DFT results

Q: What does scalar-relativistic MP2 give for an isolated Cl⁰–Ca⁰ atom pair (zero of energy at infinitely separated atoms, lowest electronic state obtained) (remark: not checked against measurements)?
A: The E_int at R = 0.45 Å is 1049.6 eV, the E_int at R = 0.6 Å is 485.1 eV, the E_int at R = 0.7 Å is 317.0 eV, the E_int at R = 0.8 Å is 206.1 eV, the E_int at R = 0.9 Å is 131.4 eV and the E_int at R = 1 Å is 84.95 eV.

Task: estimate the scalar-relativistic PBE0 result for an isolated N⁰–Xe⁰ atom pair (zero of energy at infinitely separated atoms, lowest electronic state obtained) (remark: not checked against measurements).
Answer: E_int at R = 1.8 Å 2.576 eV, E_int at R = 2 Å 1.973 eV, E_int at R = 2.2 Å 1.364 eV, E_int at R = 2.4 Å 0.744 eV, E_int at R = 2.6 Å 0.390 eV and E_int at R = 2.8 Å 0.196 eV

Task: estimate the scalar-relativistic r2SCAN result for an isolated Sr⁰–Tl⁰ atom pair (zero of energy at infinitely separated atoms, lowest electronic state obtained) (remark: not checked against measurements).
Answer: E_int at R = 0.35 Å 10437.1 eV, E_int at R = 0.4 Å 7202.1 eV, E_int at R = 0.45 Å 5058.4 eV, E_int at R = 0.5 Å 3604.9 eV, E_int at R = 0.6 Å 1969.5 eV and E_int at R = 0.7 Å 1159.0 eV

Q: What does scalar-relativistic Hartree-Fock give for an isolated pair of neutral S and Ge atoms (lowest electronic state found, relative to the separate atoms) (remark: not checked against measurements)?
A: The E_int at R = 1.1 Å is 53.18 eV, the E_int at R = 1.2 Å is 33.94 eV, the E_int at R = 1.3 Å is 20.54 eV, the E_int at R = 1.4 Å is 11.36 eV, the E_int at R = 1.5 Å is 5.254 eV and the E_int at R = 1.6 Å is 1.327 eV.

Task: estimate the scalar-relativistic Hartree-Fock result for an isolated pair of neutral Ga and Cd atoms (lowest electronic state found, relative to the separate atoms) (remark: not checked against measurements).
Answer: E_int at R = 2.2 Å 1.569 eV, E_int at R = 2.4 Å 0.753 eV and E_int at R = 2.6 Å 0.363 eV

Q: What does scalar-relativistic PBE0 give for an isolated pair of neutral Ba and Re atoms (lowest electronic state found, relative to the separate atoms) (remark: not checked against measurements)?
A: The E_int at R = 0.4 Å is 8776.0 eV, the E_int at R = 0.45 Å is 6086.6 eV, the E_int at R = 0.5 Å is 4374.3 eV, the E_int at R = 0.6 Å is 2414.1 eV, the E_int at R = 0.7 Å is 1388.4 eV and the E_int at R = 0.8 Å is 824.9 eV.

Q: What does scalar-relativistic PBE0 give for an isolated Cu⁰–Lu⁰ atom pair (zero of energy at infinitely separated atoms, lowest electronic state obtained) (remark: not checked against measurements)?
A: The E_int at R = 0.8 Å is 397.0 eV, the E_int at R = 0.9 Å is 231.3 eV, the E_int at R = 1 Å is 139.4 eV, the E_int at R = 1.1 Å is 85.40 eV, the E_int at R = 1.2 Å is 52.64 eV and the E_int at R = 1.3 Å is 32.55 eV.

Task: estimate the scalar-relativistic CCSD(T) result for an isolated pair of neutral Sc and Cs atoms (lowest electronic state found, relative to the separate atoms) (remark: not checked against measurements).
Answer: E_int at R = 1.5 Å 33.08 eV, E_int at R = 1.6 Å 23.80 eV, E_int at R = 1.8 Å 12.23 eV, E_int at R = 2 Å 6.274 eV, E_int at R = 2.2 Å 3.229 eV and E_int at R = 2.4 Å 1.743 eV